{"formula": "Cu", "sg": "Fm-3m", "case": "W on Cu's site next to a vacancy of Cu, in the lowest form on its migration path", "xc": "r2SCAN", "remark": "a rival form or path lies close; the same calculation in PBEsol missed its lab check", "lowest eigenvalue of the elastic dipole tensor (positive for lattice expansion) [eV]": 1.4, "second-largest principal component of the elastic dipole tensor (positive if the defect expands the lattice) [eV]": 1.4, "highest principal component of the elastic dipole tensor, P_max (positive for expansion of the host) [eV]": 2.1}
{"formula": "thermal ALD of MoSi2 on Si-terminated tetragonal MoSi2(112) from MoH2Cp2, then SiH3N(CH3)2", "case": "doses: 10 Pa for 2 s then 100 Pa for 10 s, with 5 s purges", "xc": "a mean-field microkinetic model on r2SCAN+rVV10//rev-vdW-DF2 (worse than guessing on published processes)", "remark": "this model missed its lab check; growth from the precursor alone may be false; the model has no sink for the precursor's carbon, so any that stays limits growth; saturation is unsure, as dense layers rebuild the surface; no growth of MoSi2, with solid SiC favoured; that may be false, as this functional puts deposition too far uphill", "net Mo loading per cycle at T = 300 °C [atoms/nm²]": 0.00, "net Si loading per cycle at T = 300 °C [atoms/nm²]": 0.00, "net Mo loading per cycle at T = 400 °C [atoms/nm²]": 0.00, "net Si loading per cycle at T = 400 °C [atoms/nm²]": 0.00}
{"formula": "amorphous Al2O3 surface with an OH density of 7.2 nm⁻²", "case": "reaction O-[C2H5]* + MoO2Cl2 → O-MoO2Cl* + [C2H5]Cl at a full inhibitor layer of iodoethane (bound by EtI + H* → C2H5* + HI; 4.5 per nm²), cell footprint 1.11 nm²", "xc": "r2SCAN+rVV10", "remark": "not checked against measurements; from a constrained structure, not a true saddle; one patch of a glass that a learned potential made; the slab has a lower form", "transition-state energy relative to the separated reactants [eV]": 0.52, "ΔE‡ (from the adsorbed state) [eV]": 1.52}
{"formula": "gas-phase reaction Zn(OH) → Zn + OH", "xc": "r2SCAN-D4//PBE0-D3(BJ)", "remark": "not checked against measurements", "bond dissociation enthalpy, ΔH_298 [kJ/mol]": 193.7}
{"formula": "wurtzite InN", "sg": "P63mc", "case": "sodium on the indium site", "xc": "DD-RSH-CAM", "nearest-neighbour Na–N distance, charge state 0 [Å]": 2.30, "sodium displacement from the lattice site in the 0 charge state [Å]": 0.03}
{"formula": "monoclinic InGaZnO4", "sg": "P2/m", "case": "complex of aluminum on the gallium site and a missing gallium atom, Ga and Zn ordered in rows, charge -3, atom: Al with 5 O at 1.73 to 2.14 Å, part of the defect", "xc": "HSE06 ΔSCF on r2SCAN geometries", "remark": "such values missed their lab check, which had only other elements", "Al 2p core-level binding energy shift relative to substitutional Al on the Ga site in charge state 0 [eV]": -1.37}
{"formula": "gaseous NbF5 in the saturated vapor over solid Nb4F20", "case": "crystalline molecular solid, C2/m symmetry, primitive-cell Z = 1", "xc": "rev-vdW-DF2", "remark": "this method missed its lab check on differences between like compounds; melting and decomposition are ignored; this functional's sublimation energies depend on the pseudopotentials", "mole fraction in the saturated vapor at a total pressure of 1 Torr": 0.18}
{"formula": "amorphous InGaO_x (In/Ga = 3/1)", "case": "O vacancy (charge +1; the missing O was bonded to 1 In and 2 Ga; nearest metals Ga at 1.7 Å, In at 2.1 Å, Ga at 2.4 Å, Ga at 2.7 Å and Ga at 3.5 Å)", "xc": "LAK on r2SCAN geometries", "remark": "not checked against measurements; a learned potential made the glass; this form is never the stable one in HSE06", "square root of the second central moment of the full EPR spectrum due to In, Ga and H hyperfine interactions [mT]": 127.5, "RMS field spread σ_B of the whole In, Ga and H EPR hyperfine pattern about its center of gravity (largest single-nucleus contribution excluded) [mT]": 52.0, "spin participation ratio (as a fraction of a cell of about 180 atoms)": 0.045}
{"formula": "TiSi2", "sg": "P6222", "case": "slip by 1/3[11-20] on (0001), between atomic planes 2.19 Å apart", "xc": "LDA on r2SCAN geometries", "remark": "not checked against measurements", "unstable stacking energy, atoms relaxed laterally as well as along the fault normal [mJ/m²]": 1307}
{"formula": "gaseous [Cd(NH2)2]2", "xc": "PBE0-D3(BJ)", "μ [D]": 0.14, "energy of the highest occupied molecular orbital [eV]": -6.20, "computed energy difference between the LUMO and the HOMO [eV]": 5.01, "zero point energy [kJ/mol]": 266.8, "S° at T = 298 K [J/(mol K)]": 446, "harmonic wavenumber of the most intense infrared absorption [cm-1]": 479}
{"formula": "bare W(110)", "case": "tricarbonyl(trimethylenemethane)ruthenium adsorbed on a full inhibitor layer of pyridine (bound by pyridine → C5H4N* + ½ H2; 4.7 per nm²), 1.48 nm² cell, gas at 10 Pa", "xc": "transition-state theory on optB88-vdW//r2SCAN+rVV10", "remark": "not checked against measurements; with estimated vibrations", "log10 of the equilibrium fractional coverage by the intact molecule at 250 °C, ignoring reactions": -8.8}
{"formula": "monoclinic Al8Mo3", "sg": "C2/m", "xc": "r2SCAN", "remark": "not checked against measurements; it has a gap in HSE06, so may be no metal", "Al s-orbital share of the PDOS at E_F [%]": 12, "Al p-state weight in the summed PDOS at E_F [%]": 34, "percentage Al d character of the projected density of states at the Fermi level [%]": 2, "Mo p-state weight in the summed PDOS at E_F [%]": 2, "percentage Mo d character of the projected density of states at the Fermi level [%]": 50}
{"formula": "cubic MgO", "sg": "Fm-3m", "case": "recoiling O atom, 6-fold coordinated by Mg, 184 atoms in the cell, 0 K, knock-on direction ≈3° from [211] and 33° from an outward bond vector, Mg atom 1.8 Å ahead and 1.1 Å off that line, one run with recoil energy 74 eV", "xc": "r2SCAN molecular dynamics", "remark": "the pseudopotentials are a few % off in the closest collision", "primary knock-on atom (PKA) kinetic energy E_k at a simulation time of 314.98 fs [eV]": 0.09, "primary knock-on atom (PKA) kinetic energy E_k at a simulation time of 468.73 fs [eV]": 0.07}
{"formula": "amorphous indium gallium zinc oxide with an atomic ratio of In:Ga:Zn = 1:1:2", "case": "O atom (bonded to 2 In and 2 Zn; 2.70 Å from the defect) at an O vacancy holding one H (charge +1; as H on metal; the missing O was bonded to 3 In and 1 Zn; nearest metals Zn at 1.9 Å, In at 2.2 Å, In at 2.3 Å, In at 2.7 Å and Zn at 3.6 Å)", "xc": "HSE06 on r2SCAN geometries", "remark": "such values missed their lab check; a learned potential made the glass; includes a lasting rearrangement of the glass", "C_Q (e²qQ/h) of ¹⁷O [MHz]": 1.94}
{"formula": "Ag in place of one Al atom 4.9 Å below the Al/Sc-terminated Al3Sc(111) surface", "xc": "r2SCAN+rVV10 on rescaled rev-vdW-DF2 geometries", "remark": "the same calculation in rev-vdW-DF2 missed its lab check on pure metals", "formation energy of substitutional Ag on the Al site (referenced to the elemental solids) [eV]": 0.39}
{"formula": "gas-phase reaction Rh(Me-amd)(CO)2 + NH3 → Rh(NH2)(CO)2 + HMe-amd", "case": "Me-amd: N,N'-dimethylacetamidinato", "xc": "r2SCAN-D4//PBE0-D3(BJ)", "remark": "not checked against measurements", "ΔrH(298 K) [kJ/mol]": 125.4}